gaseous SiCl3(NMe2), name: trichloro(dimethylamino)silane | CCSD(T)//ωB97X-D3(BJ) (remark: not checked against measurements) | vertical ionization energy: 9.30 eV | adiabatic ionization energy: 8.65 eV | adiabatic electron affinity: 0.12 eV | anion vertical detachment energy: 2.32 eV
gaseous Sn(SH), name: (sulfanyl)tin | B2GP-PLYP-D3(BJ)//ωB97X-D3(BJ) (remark: not checked against measurements) | vertical ionization energy: 7.00 eV | adiabatic ionization energy: 6.98 eV | vertical electron affinity: 0.94 eV | adiabatic electron affinity: 1.10 eV | anion vertical detachment energy: 1.15 eV
gaseous MoO2(OH)2, name: dihydroxodioxomolybdenum | ωB97M-V//ωB97X-D3(BJ) (remark: not checked against measurements) | vertical ionization energy: 11.47 eV | adiabatic ionization energy: 10.83 eV | vertical electron affinity: 0.35 eV | adiabatic electron affinity: 1.59 eV | anion vertical detachment energy: 2.67 eV
gaseous InMe2Ph, name: dimethyl(phenyl)indium | ωB97M-V//ωB97X-D3(BJ) (remark: not checked against measurements) | vertical ionization energy: 8.88 eV | adiabatic ionization energy: 8.08 eV | adiabatic electron affinity: 0.44 eV | anion vertical detachment energy: 1.21 eV
gaseous CH3CO, name: acetyl radical | r²SCAN-D4//ωB97X-D3(BJ) (remark: not checked against measurements) | vertical ionization energy: 8.56 eV | anion vertical detachment energy: 0.55 eV
gaseous Fe(CO)3(NCMe), name: (acetonitrile)tricarbonyliron | ωB97M-V//ωB97X-D3(BJ) (remark: not checked against measurements) | vertical ionization energy: 6.62 eV | adiabatic electron affinity: 0.53 eV | anion vertical detachment energy: 1.02 eV
gaseous HCOCl, name: formyl chloride | r²SCAN-D4//ωB97X-D3(BJ) (remark: this method's mean absolute error is over its lab check's limit) | vertical ionization energy: 11.46 eV
gaseous AlPhCl2, name: dichloro(phenyl)aluminium | B2GP-PLYP-D3(BJ)//ωB97X-D3(BJ) (remark: not checked against measurements) | vertical ionization energy: 9.52 eV | adiabatic ionization energy: 9.21 eV | adiabatic electron affinity: 0.92 eV | anion vertical detachment energy: 2.03 eV
gaseous ZnEt(tBu), name: (tert-butyl)(ethyl)zinc | B2GP-PLYP-D3(BJ)//ωB97X-D3(BJ) | vertical ionization energy: 8.09 eV
gaseous AlMe(NHMe), name: methyl(methylamido)aluminium | B2GP-PLYP-D3(BJ)//ωB97X-D3(BJ) (remark: not checked against measurements) | vertical ionization energy: 7.14 eV | adiabatic ionization energy: 6.27 eV | vertical electron affinity: 0.53 eV | adiabatic electron affinity: 0.88 eV | anion vertical detachment energy: 1.14 eV
gaseous GaMe2Et, name: ethyldimethylgallium | ωB97M-V//ωB97X-D3(BJ) | vertical ionization energy: 9.12 eV
gaseous Nb(O)H3, name: trihydridooxoniobium | CCSD(T)//ωB97X-D3(BJ) (remark: not checked against measurements) | vertical ionization energy: 11.53 eV | adiabatic ionization energy (the cation is rearranged): 8.32 eV | vertical electron affinity: 1.08 eV | adiabatic electron affinity: 1.54 eV | anion vertical detachment energy: 1.80 eV
gaseous AlH(SMe), name: hydrido(methanethiolato)aluminium | r²SCAN-D4//ωB97X-D3(BJ) (remark: not checked against measurements) | vertical ionization energy: 7.80 eV | adiabatic ionization energy: 7.05 eV | vertical electron affinity: 0.94 eV | adiabatic electron affinity: 1.35 eV | anion vertical detachment energy: 1.63 eV
gaseous i-Si4H10, name: isotetrasilane | ωB97M-V//ωB97X-D3(BJ) | vertical ionization energy: 9.84 eV | adiabatic ionization energy: 8.93 eV
gaseous GaCl2(OPh), name: dichloro(phenoxo)gallium | r²SCAN-D4//ωB97X-D3(BJ) (remark: not checked against measurements) | vertical ionization energy: 8.54 eV | adiabatic ionization energy: 8.09 eV | vertical electron affinity: 0.48 eV | adiabatic electron affinity: 2.01 eV | anion vertical detachment energy: 3.52 eV
gaseous SeH(OiPr), name: hydrido(isopropoxo)selenium | r²SCAN-D4//ωB97X-D3(BJ) (remark: not checked against measurements) | vertical ionization energy: 8.88 eV | adiabatic electron affinity: 0.88 eV | anion vertical detachment energy: 2.24 eV
gaseous Zr(OH)2, name: dihydroxozirconium | PBE0-D3(BJ)//ωB97X-D3(BJ) (remark: not checked against measurements; a ground state's spin is unsure; not a one-electron transition, so may not be a spectrum's first strong band) | vertical ionization energy: 6.47 eV
gaseous MoO2H2, name: dihydridodioxomolybdenum | ωB97M-V//ωB97X-D3(BJ) (remark: not checked against measurements) | vertical ionization energy: 11.96 eV | adiabatic ionization energy (the cation is rearranged): 8.46 eV | vertical electron affinity: 1.88 eV | adiabatic electron affinity: 2.45 eV | anion vertical detachment energy: 2.94 eV
gaseous AlF2I, name: difluoroiodoaluminium | CCSD(T)//ωB97X-D3(BJ) | vertical ionization energy: 10.57 eV | adiabatic ionization energy: 10.16 eV
gaseous InI3, name: indium triiodide | CCSD(T)//ωB97X-D3(BJ) (remark: not checked against measurements) | vertical ionization energy: 9.61 eV | adiabatic ionization energy: 9.26 eV | adiabatic electron affinity: 2.41 eV
gaseous CuF(dmap), name: (1-dimethylamino-2-propoxo)fluorocopper | PBE0-D3(BJ)//ωB97X-D3(BJ) (remark: not checked against measurements) | vertical ionization energy: 8.61 eV | adiabatic electron affinity: 1.65 eV
gaseous B(OMe)3, name: trimethoxyborane | r²SCAN-D4//ωB97X-D3(BJ) (remark: not checked against measurements) | vertical ionization energy: 9.78 eV | adiabatic ionization energy: 9.60 eV
gaseous MoCl2(PMe3), name: dichloro(trimethylphosphine)molybdenum | B2GP-PLYP-D3(BJ)//ωB97X-D3(BJ) (remark: not checked against measurements) | vertical ionization energy: 7.26 eV | adiabatic ionization energy: 6.76 eV | vertical electron affinity: 0.65 eV
gaseous ReO2, name: rhenium dioxide | ωB97M-V//ωB97X-D3(BJ) | vertical ionization energy: 9.93 eV
gaseous RuCl2(CO), name: carbonyldichlororuthenium | CCSD(T)//ωB97X-D3(BJ) (remark: not checked against measurements) | vertical ionization energy: 9.50 eV | vertical electron affinity: 3.12 eV | adiabatic electron affinity: 3.30 eV | anion vertical detachment energy: 3.41 eV
gaseous FeH(CO)3, name: tricarbonylhydridoiron | ωB97M-V//ωB97X-D3(BJ) (remark: not checked against measurements) | vertical ionization energy: 7.92 eV | vertical electron affinity: 0.96 eV
gaseous SiOI2, name: diiodooxosilicon | B2GP-PLYP-D3(BJ)//ωB97X-D3(BJ) | vertical ionization energy: 10.34 eV | adiabatic ionization energy: 9.96 eV
gaseous MgEt(OH), name: ethyl(hydroxo)magnesium | ωB97M-V//ωB97X-D3(BJ) (remark: not checked against measurements) | vertical ionization energy: 9.05 eV | adiabatic ionization energy: 8.30 eV | adiabatic electron affinity: 0.09 eV | anion vertical detachment energy: 0.54 eV
gaseous Ni(O)H, name: hydridooxonickel | PBE0-D3(BJ)//ωB97X-D3(BJ) (remark: not checked against measurements; a ground state's spin is unsure) | vertical ionization energy: 10.73 eV | adiabatic ionization energy (the cation is rearranged): 6.44 eV | vertical electron affinity: 2.48 eV | adiabatic electron affinity: 2.59 eV
gaseous GeH2(SiH3), name: dihydrido(silyl)germanium | ωB97M-V//ωB97X-D3(BJ) (remark: not checked against measurements) | vertical ionization energy: 8.11 eV | adiabatic ionization energy: 7.41 eV | vertical electron affinity: 1.21 eV | adiabatic electron affinity: 2.00 eV | anion vertical detachment energy: 2.64 eV
gaseous Te(NMe2), name: (dimethylamido)tellurium | PBE0-D3(BJ)//ωB97X-D3(BJ) (remark: not checked against measurements) | vertical ionization energy: 7.47 eV | adiabatic ionization energy: 7.49 eV | vertical electron affinity: 1.10 eV | adiabatic electron affinity: 1.53 eV | anion vertical detachment energy: 1.72 eV
gaseous SiMe(SH), name: methyl(sulfanyl)silicon | CCSD(T)//ωB97X-D3(BJ) (remark: not checked against measurements) | vertical ionization energy: 8.69 eV | adiabatic ionization energy: 8.28 eV | vertical electron affinity: 0.32 eV | adiabatic electron affinity: 0.56 eV | anion vertical detachment energy: 0.66 eV